According to GGA-PBEsol, LaB5C (space group P4mm, tetragonal) has a DOS at E_F of 0.209 states/eV per atom.
According to r²SCAN, Ni2InAs (space group Pmn21) has a DOS at E_F of 0.336 states/eV per atom.
At the AM05 level, ZnSiPBi (space group R3m, rhombohedral) (external pressure of 1.5 GPa) (remark: doubtful: the k-mesh, or the interpolation on it, may be too coarse) shows a DOS at E_F of 0.618 states/eV per atom and an average band velocity magnitude at E_F of 5.857 10⁵ m/s.
At the r²SCAN level, rock-salt ScP (space group Fm-3m) shows a DOS at E_F of 0.105 states/eV per atom, a VRH shear modulus G of 70.33 GPa, an E_VRH of 171.8 GPa, an elastic modulus C11 of 228.3 GPa, an elastic modulus C12 of 39.76 GPa and an elastic modulus C44 of 57.72 GPa.
At the LDA level, TiCoCu2 (space group P4mm, tetragonal) (+0.5% isotropic strain within the (001) plane) shows a DOS at E_F of 0.468 states/eV per atom and an average band velocity magnitude at E_F of 3.447 10⁵ m/s.
According to GGA-PBEsol, TaTiC2 (space group P-6m2, hexagonal) (external pressure of 3 GPa) has a DOS at E_F of 0.446 states/eV per atom and an average band velocity magnitude at E_F of 5.213 10⁵ m/s.
At the GGA-PBEsol level, TlGaNP (space group R3m) (at 3 GPa) shows a DOS at E_F of 0.381 states/eV per atom.
According to RPBE, D03 TaW3 has a DOS at E_F of 0.433 states/eV per atom and an average band velocity magnitude at E_F of 7.008 10⁵ m/s.
According to AM05, TaNbC2 (space group P-6m2, hexagonal) (+0.75% isotropic strain within the (10-10) plane) has a DOS at E_F of 0.806 states/eV per atom and an average band velocity magnitude at E_F of 3.699 10⁵ m/s.
At the RPBE level, SnReO5 (space group I4mm, tetragonal) (external pressure of 1.5 GPa) shows a DOS at E_F of 0.368 states/eV per atom.
According to PBEsol+U, IrMoO4 (space group Cmmm, orthorhombic) (external pressure of 20 GPa) (remark: not the ground state) has a DOS at E_F of 0.216 states/eV per atom, a DOS spin polarization near E_F of 19.35 % and a maximum atom-resolved spin moment of 1.490 Bohr magnetons.
At the GGA-PBE level, YGa3N4 (space group Cmmm, orthorhombic) (using the YSc3N4 cell parameters) shows a DOS at E_F of 0.119 states/eV per atom.